layered hexagonal phase of GaN with silicon on 12.5% of the cation sites and a compensating cation-vacancy concentration of 4.17% of those sites, constrained to stay flat (relaxed lattice parameters and positions (zero stress), one Ga₄₀Si₆N₄₈ SQS, no configurational averaging) was studied in HSE06 on r²SCAN+rVV10 geometries (remark: not checked against measurements), where its VBO vs. wurtzite phase, anion-site alignment equals -0.35 eV and its shift of the conduction band minimum from its wurtzite-phase value, referenced to the anions equals -0.05 eV.
Within optB88-vdW//rev-vdW-DF2, the elementary step NH* + O* → OH* + N* on RhAl(110) with mixed Al/Rh termination (remark: not checked against measurements) is found to have a surface reaction energy ΔE, each adsorbate in its own cell of 1.05 eV.
Within transition-state theory on rev-vdW-DF2//r²SCAN+rVV10, (benzene)(1,3-cyclohexadiene)ruthenium adsorbed on a full inhibitor layer of butanethiol (bound by BuSH → C4H9S* + ½ H2; 5.6 per nm²) on pristine TiN(100) (1.78 nm² supercell, gas pressure 10 Pa) (remark: not checked against measurements; its electronic state is in doubt; the reference layer relaxed to a lower form; with estimated vibrations) is found to have a log10 of the equilibrium fractional coverage by the intact molecule at 250 °C, ignoring reactions of -10.9.
Within r2SCAN meta-GGA, an O atom (bonded to 1 In, 1 Ga and 2 Zn; 2.71 Å from the defect) at an O vacancy holding one H (charge +1; as H on metal; the missing O was bonded to 2 In and 2 Zn; nearest metals Zn at 1.7 Å, Zn at 2.0 Å, In at 2.1 Å, In at 3.0 Å and In at 3.5 Å) in amorphous InGaZnO₄ quenched at 270 K/ps (remark: such values missed their lab check; a learned potential made the glass) is found to have a NQCC C_Q for ¹⁷O of 2.50 MHz and an asymmetry parameter η of the electric field gradient tensor of 0.34.
the wet-etch step in which aqueous HCl cleaves the Si-H bond on silicon (modeled as the cluster SiH(SiH₃)₂-H) (reactants plus 3 explicit H2O, preformed etchant complex conc. 1 M, direct non-adduct route) was studied in PBE0-D3(BJ)/SMD//B3LYP-D4 (remark: this method missed its lab check), where its largest free energy barrier at 25 °C measured from the reactants or any preceding minimum equals 101.0 kJ mol⁻¹ and its base-10 logarithm of the per-bond Eyring rate in s⁻¹ at 25 °C and a pre-associated etchant concentration of 1 mol L⁻¹ equals -4.9.
C2H2 adsorbed on Ni(111) was studied in r²SCAN+rVV10//rev-vdW-DF2 (remark: the same calculation in rev-vdW-DF2 missed its lab check), where its binding energy to the surface (negative if bound) equals -2.99 eV and its ΔEf [CH₄(g)/H₂(g) reference] equals 1.92 eV.
One impact of a neutral 25 eV He atom on bare W(100) (incident along the normal, on a line that passes 1.29 Å from W at the top and 1.64 Å from W at the top, slab at 0 K, depths below the host's highest atom, negative above it) was studied in r²SCAN molecular dynamics (remark: one trajectory, not a mean), where its change in potential energy ΔU at t = 0.4 fs equals 0.05 eV, its change in potential energy ΔU at t = 2.3 fs equals 0.19 eV, its change in potential energy ΔU at t = 4.1 fs equals 0.55 eV, its change in potential energy ΔU at t = 6 fs equals 1.50 eV, its change in potential energy ΔU at t = 8 fs equals 4.87 eV and its change in potential energy ΔU at t = 10.2 fs equals 8.34 eV.
The etch step (*O)(*Si)(*SiF)SiF + HF(g) → (*O)(*SiF)SiF2 + *SiH (HF breaking the Si-Si back bond; O inserted in one of its back bonds) on (2×1) Si(100) with one fluorine atom chemisorbed on each atom of the surface dimers (supercell cross-section 1.18 nm²) was studied in transition-state theory on RPBE//r²SCAN+rVV10 (remark: r2SCAN+rVV10 missed its lab check on barriers), where its log10 of the rate of passage through the TS in s⁻¹ per free site from the gas-phase reactant at 1 Torr and 25 °C equals -21.3, its log10 of the rate of passage through the TS in s⁻¹ per free site from the gas-phase reactant at 1 Torr and 250 °C equals -10.9 and its log10 of the rate of passage through the TS in s⁻¹ per free site from the gas-phase reactant at 1 Torr and 600 °C equals -5.2.
Within RPBE on PBEsol geometries, He_i at the pure edge dislocation, b = (1/2)⟨110⟩, in cubic copper (Cu) (space group Fm-3m) (1/2⟨110⟩(111) slip system, dislocation line along ⟨112⟩, one defect every 8.7 Å along the dislocation) (remark: the same calculation in r2SCAN missed its lab check) is found to have a defect–dislocation binding energy, positive for attraction of 0.91 eV.
A C atom (in C8H11O2Si; bonded to H and 2 C; one of 5 alike) of the adsorbed product of the step O-H* + SiPh(OMe)3 → O-SiPh(OMe)2* + MeOH on hydroxylated (0001) surface of α-Al₂O₃ with a bridging OH density of 15.3 nm⁻² (areal coverage of 0.73 per square nanometer) was studied in r²SCAN ΔSCF on r²SCAN+rVV10 geometries (remark: not checked against measurements; the product may have lower forms), where its core-level C 1s binding-energy shift (relative to C bonded to H and 2 C in gaseous SiPh(OMe)3, 1.39 and 1.40 Å from its heavy neighbours) equals -0.72 eV, its initial-state part of the C 1s shift (relative to C bonded to H and 2 C in gaseous SiPh(OMe)3, 1.39 and 1.40 Å from its heavy neighbours) equals 0.05 eV and its final-state (screening) part of the C 1s shift (relative to C bonded to H and 2 C in gaseous SiPh(OMe)3, 1.39 and 1.40 Å from its heavy neighbours) equals -0.77 eV.
Within CCSD(T)//ωB97X-D3(BJ), the gas-phase dissociative electron attachment e⁻ + TeOBr → TeBr⁻ + O (remark: not checked against measurements) is found to have a thermochemical threshold Eth(0 K) of 1.20 eV.
Within transition-state theory on optB88-vdW//r²SCAN+rVV10, the reaction O-H* + Si2H6 → O-SiH3* + SiH4 on methylated amorphous SiO2 (a model of SiOCH), with 2.8 Si-CH3 and 1.4 OH per nm² (1.45 nm² cell, gas at 10 Pa) (remark: r2SCAN+rVV10 missed its lab check on sticking probabilities; one patch of a glass that a learned potential made; the slab may have a lower form; with estimated vibrations) is found to have a log10 of the net rate per site in s⁻¹ at 150 °C, for this reaction in the absence of competing ones of -14.8, a log10 of the net rate per site in s⁻¹ at 250 °C, for this reaction in the absence of competing ones of -11.9, a log10 of the net rate per site in s⁻¹ at 350 °C, for this reaction in the absence of competing ones of -9.9 and a log10 of the net rate per site in s⁻¹ at 450 °C, for this reaction in the absence of competing ones of -8.4.
Within DD-PBE0, substitutional F on the O site in amorphous In-Zn-O (In:Zn = 2:1) (threefold O site in the pristine host, with Zn at 1.90 Å and In at 2.05 and 2.08 Å) (remark: a learned potential made the glass; not checked against measurements; one site in one model) is found to have a ΔE_rxn of O vacancy filling (½F₂ reference, charge 0 → +1, EF = EC, negative when favored) of -3.86 eV and a ΔE_rxn of O vacancy filling (½F₂ reference, charge +2 → +1, EF = EC, negative when favored) of -3.84 eV.
Within ωB97M-V//ωB97X-D3(BJ), gaseous WF3Cl (name: chlorotrifluorotungsten) (remark: not checked against measurements; spin-contaminated) is found to have a first VDE of the corresponding monoanion of 2.72 eV.
The reaction SiH2Cl2(g) → SiH2Cl* + Cl* (dissociative adsorption) at two neighbouring top atoms (bare C and bare C) on otherwise H-covered 4H-SiC(000-1) (0.98 nm² cell) was studied in transition-state theory on r²SCAN+rVV10 (remark: this method missed its lab check on barriers; a barrierless path may exist; a spin crossing wasn't calculated; its electronic state is in doubt), where its log rate (base 10, s⁻¹ per free site) with the gas at 1 Torr as the initial state, at 1100 °C equals 1.6, its log rate (base 10, s⁻¹ per free site) with the gas at 1 Torr as the initial state, at 1350 °C equals 1.8, its log rate (base 10, s⁻¹ per free site) with the gas at 1 Torr as the initial state, at 1600 °C equals 1.9 and its log10[k(1100 °C)/s⁻¹], starting from the adsorbed state equals 10.6.
Within HSE06+D3(BJ), a dangling bond on an O atom bonded to three Hf, near the interface between amorphous HfO₂ and 1L MoS₂ (within non-crystalline HfO₂, 1.5 Å from interface no. 2) (remark: one site in one model; this method missed its lab check) is found to have an isotropic part of the 17O hyperfine tensor at the atom with the largest spin, charge state 0 of -56.7 MHz.
Within r²SCAN+rVV10, polar o-HfO₂ with 6.25% of the cations replaced by Ba and 3.12% of the O sites left vacant as compensation (ε_biax = +2%, (001) film, one Hf₃₀Ba₂O₆₂ SQS, monodomain, axes: 1 long, 3 along P (P = 0 in fluorite)) (remark: not checked against measurements) is found to have an effective thin-film piezoelectric coefficient d33,f (substrate-clamped, along the surface normal) of -6.81 pm/V.
Within rev-vdW-DF2 on r²SCAN+rVV10 geometries, the reaction Si-F + NH3 → Si-NH2 + HF of one molecule with one Si-F bond in amorphous silicon oxyfluoride (SiOF) whose F atomic fraction is 7% (represented by Si₃₆F₈O₆₈) (at one 1.58 Å bond picked for a low transition state, with the attacked Si bonded to F at 1.58, O at 1.60, O at 1.61 and O at 1.62 Å, and the leaving F to Si at 1.58 Å, the 1st of 2 such) (remark: the same calculation in r2SCAN+rVV10 missed its lab check on reaction energies; the glass is a bond-switching model) is found to have a reaction energy E_rxn (w.r.t. the isolated molecule and bare glass, by-product outgassed, negative if downhill) of 0.62 eV.
Within PBE0-D3(BJ)/SMD//B3LYP-D4, ethylenediamine-assisted hydrolysis of the Si–C bond in the low-k organosilicate cluster model SiF₃–CH₃ in aqueous solution (3 added explicit waters, c(etchant) = 1 mol/L, along the associative path) (remark: this method missed its lab check; in ωB97M-V/SMD it lies below a neighboring minimum, so is no barrier from that side) is found to have a ΔG‡(TS1) vs. separated reactants (Si–O formation + H transfer, 25 °C) of 34.8 kJ mol⁻¹.
antipolar Pbca-Hf₀.₅Zr₀.₅O₂ with 3.12% of the host cations replaced by germanium (relaxed lattice parameters and positions (zero stress), one Zr₁₆Hf₁₅GeO₆₄ SQS, no configurational averaging) was studied in DFT (PBEsol) (remark: not checked against measurements), where its relative energy with respect to the ferroelectric Pca2_1 phase equals -1.9 meV per formula unit.
Within RPBE on r²SCAN+rVV10 geometries, (0001)-oriented wurtzite AlN between short-circuited (110)-oriented IrAl electrodes (8 cation planes thick, CsCl-type IrAl strained to fit the film, abrupt single-domain model, polarized from bottom to top, with one N moved from the film's outermost layer into the electrode at the top interface, one per 83 Å², neutral cell) (remark: not checked against measurements; the electrode is strained by up to 5.8%) is found to have an energy to transfer that N atom into the electrode of 4.56 eV.
An O atom (neighbours Ga at 1.90 Å (which has 3 O), Zn at 1.97 Å (4 O), Zn at 2.02 Å (4 O), Zn at 2.05 Å (4 O); 2.77 Å from the defect) at an O vacancy (charge +1; the missing O was bonded to 1 Ga and 3 Zn; nearest metals Ga at 1.7 Å, Zn at 1.8 Å, Zn at 2.6 Å, Zn at 2.6 Å and Zn at 3.5 Å) in amorphous Ga-Zn oxide (Ga:Zn = 1:2) was studied in LAK on r²SCAN geometries (remark: a learned potential made the glass; this form is never the stable one in HSE06), where its atomic s spin population ρs in the PAW sphere equals 0.007 electrons and its p-electron spin moment of the atom within its PAW sphere equals 0.062 electrons.
An interstitial H atom (Hᵢ) in polar orthorhombic hafnium dioxide (space group Pca2₁) was studied in DD-RSH-CAM (remark: a lower state may be missing; this method missed its lab check), where its most positive stable charge state equals 1 e and its minimum stable charge q_min equals -1 e.
Within ωB97M-V//ωB97X-D3(BJ), gaseous SiCpMe2⁺ (cation of: (cyclopentadienyl)dimethylsilicon) is found to have a spin degeneracy of the electronic ground state of 1.
ion-pair production in the gas phase (e + NbOF₂ → NbF₂⁺ + O⁻ + e) was studied in CCSD(T)//ωB97X-D3(BJ) (remark: not checked against measurements; some of this molecule's thresholds have a large triples correction), where its thermochemical threshold Eth(0 K) equals 14.10 eV.
Within harmonic transition-state theory on optB88-vdW//rev-vdW-DF2, the dissociation of adsorbed SiH₂N(CH₃)₂ to adsorbed SiHN(CH₃)₂ and H on Sc/Si-terminated ScSi(010) (unit cell with c < a < b) (remark: the same calculation in rev-vdW-DF2 missed its lab check on barriers; the program warned about an electronic state) is found to have a log10 of the forward rate coefficient in s⁻¹ at 200 °C of 9.2, a log10 of the forward rate coefficient in s⁻¹ at 300 °C of 9.7, a log10 of the forward rate coefficient in s⁻¹ at 400 °C of 10.1 and a log10(k_rev/s⁻¹) at 300 °C, per site at unit coverages of 8.3.
Within r²SCAN-D4//ωB97X-D3(BJ), gaseous C2H4 (name: ethylene) is found to have an adiabatic IE of 10.17 eV.
Within harmonic transition-state theory on optB88-vdW//rev-vdW-DF2, BHN(C(CH₃)(NCH₃))(CH₃)* → BN(C(CH₃)(NCH₃))(CH₃)* + H* on the Ru(10-15) surface (remark: the same calculation in rev-vdW-DF2 missed its lab check on barriers; a bond is so stretched that an adsorbate may be little more than its pieces) is found to have a log10 of the forward rate coefficient in s⁻¹ at 200 °C of 12.2, a log10 of the forward rate coefficient in s⁻¹ at 300 °C of 12.2 and a log10 of the forward rate coefficient in s⁻¹ at 400 °C of 12.2.
The reaction Si-N + HBr → Si-Br + H-N of one molecule with one Si-N bond in a-SiCN:H with 39 at.% H (modeled as Si₃₆N₂₂C₂₈H₅₄) (at one 1.77 Å bond picked for a low transition state, with the attacked Si bonded to 1 H, 1 N and 2 C, and the leaving N to 1 H and 2 Si at angles of 114° and 121° to the bond, before the molecule comes) was studied in r²SCAN+rVV10 (remark: the glass is a bond-switching model), where its atoms-in-molecules (AIM) charge on the Si undergoing attack equals 2.83 e and its Bader charge on the leaving N atom equals -1.95 e.
Within DFT (PBEsol), oxygen-deficient ferroelectric o-phase Hf₀.₂₅Zr₀.₇₅O₂ (Pca2_1), uncompensated, O-site vacancy fraction 1.56% (unstressed, one Zr₂₄Hf₈O₆₃ SQS, uniform polarization inversion, SA-type oxygen displacement across the cation planes, Pbcm structure on the path) (remark: the same calculation in r2SCAN+rVV10 missed its lab check; real films switch at far lower fields) is found to have an Ec (intrinsic, max. path slope, forward) of 14.7 MV/cm and a homogeneous-switching coercive field from the path's steepest slope, backward of 14.5 MV/cm.
Within rev-vdW-DF2, the reaction SiH2CH3* → SiHCH3* + H* on Si-terminated C54-TiSi2(111) (remark: this method missed its lab check) is found to have an activation energy from the adsorbed reactant of 0.29 eV.
Within PBEsol + defect scattering theory, interstitial O in Mo3Si (space group Pm-3n) (remark: not checked against measurements) is found to have a residual resistivity per atomic percent in the dilute limit of 14.0 μΩ cm per at.%.